When the YCuSb2 (100) surface (No. 129) (10.6 Å film) is calculated with r²SCAN, the average nearest-neighbour interatomic distance is 2.793 angstrom, the distance between the top and bottom atomic planes of the slab is 9.068 angstrom and the separation of the closest pair of atoms is 2.494 angstrom.
We ran r²SCAN on the Ti2NbPd8 (001) surface (No. 12) (18.0 Å film) and found that its average nearest-neighbour interatomic distance is 2.627 angstrom, its distance between the top and bottom atomic planes of the slab is 17.23 angstrom and its separation of the closest pair of atoms is 2.481 angstrom.
When the CrPd2Au6 (100) surface (No. 12) (11.5 Å film) is calculated with r²SCAN (remark: not the ground state), the average nearest-neighbour interatomic distance is 2.765 angstrom, the distance between the top and bottom atomic planes of the slab is 10.39 angstrom and the separation of the closest pair of atoms is 2.684 angstrom.
We ran r²SCAN on the (100) surface of Mo2CoB2 (Immm) (9.4 Å film) and found that its average nearest-neighbour interatomic distance is 2.049 angstrom, its distance between the top and bottom atomic planes of the slab is 7.728 angstrom and its separation of the closest pair of atoms is 1.815 angstrom.
We ran HSE06+D3 on a freestanding sheet of CdPSe2S (No. 12) (2 layers) and found that its average nearest-neighbour interatomic distance is 2.231 angstrom, its thickness t measured between outermost atomic centres is 10.46 angstrom and its mean interlayer spacing ⟨d⟩ is 6.882 angstrom.
We ran r²SCAN on the NiCu4Al2 (010) surface (No. 8) (3.6 Å film) and found that its average nearest-neighbour interatomic distance is 2.399 angstrom, its distance between the top and bottom atomic planes of the slab is 2.087 angstrom and its separation of the closest pair of atoms is 2.359 angstrom.
When the (010) surface of Sc5GeS5 (C2/m) (7.8 Å film) is calculated with r²SCAN, the average nearest-neighbour interatomic distance is 2.549 angstrom, the distance between the top and bottom atomic planes of the slab is 5.750 angstrom and the separation of the closest pair of atoms is 2.494 angstrom.
When the Cd2SeTe (100) surface (No. 31) (6.7 Å film) is calculated with r²SCAN, the average nearest-neighbour interatomic distance is 2.660 angstrom, the distance between the top and bottom atomic planes of the slab is 5.040 angstrom and the separation of the closest pair of atoms is 2.595 angstrom.